Simulation summary

formula & space group & case & theory & remark & result & expt. \\
\hline
triclinic Hg16Cd15ReO16Se16 & P1 & - & r2SCAN & - & volume 22 Å³ per atom & - \\
rhombohedral Ba16FeGe15Si16 & R3 & - & r2SCAN & - & formation energy -0.5 eV per atom & - \\
triclinic Bi24PdTe23Se24 & P1 & - & r²SCAN+rVV10 & - & formation energy -0.3 eV per atom & - \\
Ti4NbN4 & I4/m & - & r2SCAN & - & formation energy -1.7 eV per atom & - \\
YRh16Pt7 & Cm & (11-2) surface & r2SCAN & - & surface energy 2.3 J/m² & - \\
K4Au7Ge2 & R-3m & (01-15) surface & r2SCAN & - & work function 3.1 eV & - \\
PbBiO(AsO4) & P-1 & - & r2SCAN & - & volume 16 Å³ per atom & - \\
orthorhombic LiNi2O4 & Imma & (110)-oriented surface & r²SCAN+U+rVV10 & - & surface energy 1.2 J/m² & - \\
face-centered cubic Mg & - & - & r²SCAN+rVV10 & - & formation energy 0.0 eV per atom & - \\
monoclinic Mg2NiNb2O8 & C2/c & (100)-oriented surface & r2SCAN & - & ionization potential 5.9 eV & - \\
BiNiO3 & P21/c & - & r2SCAN & - & density 9.32 g/cm³; energy above competing phases 36 meV/atom; cohesive energy 4.23 eV/atom; states at Fermi level 0.03 per eV per atom & - \\
monoclinic Mn2TaSe6 & C2/m & neutral Ta monovacancy (V_Ta), Ta-rich & r2SCAN & - & formation energy 3.8 eV & - \\
cubic La4Pb3 & I-43d & (321)-oriented surface & r2SCAN & - & surface energy 0.9 J/m² & - \\
tetragonal Zr5BN4 & I4/m & (310)-oriented surface & r2SCAN & - & surface energy 1.6 J/m² & - \\
sulphotsumoite (Bi3Te2S) & - & - & r²SCAN+rVV10 & - & formation energy -0.2 eV per atom & - \\
orthorhombic MnFeCo6 & Amm2 & (122)-oriented surface & r2SCAN & - & surface energy 2.4 J/m² & - \\
orthorhombic YCrB4 & Pbam & - & PBEsol & - & net magnetic moment 0.0 μB per atom & - \\
triclinic Sr8RhPa3F44 & P1 & - & r2SCAN & the magnetic order is undecided & net magnetic moment 0.0 μB per atom & - \\
orthorhombic Cu2CdGeSe4 & Pmn21 & - & HSE06 & - & theoretical least direct gap 0.98 eV & band gap = 1.2 eV (orthorhombic) \\
NbGe2 & P6222 & - & r²SCAN, quasi-harmonic to first order & - & mean linear thermal expansion at 300 K by r2SCAN 9.6 10⁻⁶/K; mean linear thermal expansion from 300 to 1000 K by r2SCAN 10.0 10⁻⁶/K; mean Grüneisen parameter at 300 K by r2SCAN 1.78; thermal pressure coefficient at 300 K by r2SCAN 4.32 MPa/K & - \\
rhombohedral Y6TeO12 & R-3 & - & HSE06 & - & theoretical band gap 4.8 eV & - \\
Mg3ZnTe4 & Pmn21 & (230) surface & r²SCAN+rVV10 & - & surface energy 0.4 J/m² & - \\
cubic Nb3Be3C & Fd-3m & - & r2SCAN & - & shear modulus 124 GPa; Young's modulus 290 GPa & - \\
tetragonal KGaTe2 & I-42d & - & r2SCAN & - & electronic permittivity by r2SCAN 6.13 & - \\
CdIn2GeAs4 & I-42m & - & r2SCAN & - & formation energy -0.3 eV per atom & - \\
monoclinic InNbO4 & C2/m & - & r2SCAN & - & formation energy -2.5 eV per atom & - \\
tetragonal LiCoSn4 & I4/mcm & - & r²SCAN+rVV10 & - & shear modulus 50 GPa; Young's modulus 119 GPa & - \\
tetragonal WCr2 & I4/mmm & - & r2SCAN & - & net magnetic moment 0.0 μB per atom & - \\
tetragonal MnIr8 & I4/mmm & neutral Mn monovacancy (V_Mn), Mn-rich & r2SCAN & - & formation energy 3.3 eV & - \\
GaN & - & Mg interstitial (Mg_i) & r2SCAN & - & binding energy of one added Mg atom -6.23 eV; voltage for one added Mg atom -3.12 V; volume that one added Mg atom takes up 21.2 Å³; change of the cell's net moment with one Mg atom added 0.00 μB & - \\
tetragonal Ca4Sn2O & I41/amd & (001)-oriented surface & r²SCAN+rVV10 & - & work function 3.4 eV & - \\
tetragonal HfSeI & P42/mmc & (100)-oriented surface & r2SCAN & - & surface energy 0.2 J/m² & - \\